Simulation summary

Compound & Symmetry & Method & Volume [Å³/atom] \\
\hline
TlFeF6 & R-3 & MS0 & 14 \\